compound	space group	system	method	remark	substitutional energy [eV]
TaNb5C6	P-3m1, No. 164	P_C (site 3 of 3), substitution level 1/24	DFT (r2SCAN)	-	1.3
RhPt3	I4/mmm, No. 139	Ir_Rh, substitution level 1/8	DFT (PBEsol)	-	0.3
Rh2In9	P21/c	Pt substituting for Rh, 1 in 8	r²SCAN+rVV10	-	0.1
SrIrIn4	Pmma	Zn substituting for In (next to 2 Ir), 1 in 16	hybrid DFT (HSE06)	doubtful: it includes the strain energy of another functional's geometry	0.1
Y3Ru3Zn8	C2/m	Au substituting for Ru (8-fold site), 1 in 6	DFT (r2SCAN)	-	0.1
Au9Ga2Bi	P6/mmm, No. 191	Cd_Ga, substitution level 1/6	hybrid DFT (HSE06)	doubtful: it relaxed to a cell whose proportions differ from the given one's by over 8%	0.3
Zr4ZnGaC2	P-6m2, No. 187	Nb_Zr (site 1 of 2), substitution level 1/16	PET-OMat-S (machine-learned potential)	-	0.3
MgB4	Pnma	N substituting for B (4-fold site), 1 in 32	hybrid DFT (HSE06)	doubtful: it includes the strain energy of another functional's geometry	1.4
Hf2TaS5Te	P3m1, No. 156	P_S (site 4 of 5), substitution level 1/20	DFT (r2SCAN)	doubtful: it includes the strain energy of another functional's geometry	2.6
Te2Se	R3m, No. 160	Bi_Se, substitution level 1/16	PET-OMat-S+D3(BJ) (machine-learned potential)	-	0.3
BaAg2SiSTe3	P1, No. 1	O_S, substitution level 1/4	hybrid DFT (HSE06)	doubtful: it includes the strain energy of another functional's geometry	-1.8
AgCu4	I4/mmm, No. 139	Ni_Cu (next to 12 Cu), substitution level 1/20	r²SCAN+rVV10	-	0.1
hR24-WB3	-	Al_B, substitution level 1/24	LAK	doubtful: it includes the strain energy of another functional's geometry	3.9
MgAu14Cu	P4/mmm, No. 123	Zn_Au (site 4 of 5), substitution level 1/28	DFT (PBEsol)	-	-0.3
Fr2ScTlBr6	Fm-3m, No. 225	Cl_Br, substitution level 1/24	DFT (r2SCAN)	-	-0.4
MgCd5S6	P3m1	Te substituting for S (site 2 of 6), 1 in 18	PET-OMat-S (machine-learned potential)	-	0.6
CaAl2O4	P21/m, No. 11	Hg_Al (site 2 of 2), substitution level 1/16	DFT-LDA	doubtful: it includes the strain energy of another functional's geometry	11.0
Ba2V5O9	P4/mmm	N substituting for O (site 4 of 4), 1 in 18	hybrid DFT (HSE06)	-	3.1
Hf4NiSn	P4/mcc, No. 124	Bi_Sn, substitution level 1/4	DFT (r2SCAN)	-	0.7
YSnSe2O	Cmme, No. 67	Gd_Y, substitution level 1/6	rVV10	-	0.1
LiNbO2	P63/mmc, No. 194	W_Nb, substitution level 1/8	DFT-LDA	doubtful: it includes the strain energy of another functional's geometry	3.4
CaSnO3	R-3, No. 148	K_Ca, substitution level 1/6	DFT (r2SCAN)	-	5.7
Sn4GeS4Se	Cm	Sb substituting for Sn (site 1 of 4), 1 in 12	PET-OMat-S (machine-learned potential)	doubtful	0.9
Ba6Ni5O15	R32, No. 155	Au_Ni (site 2 of 3), substitution level 1/5	DFT (PBEsol)	-	3.0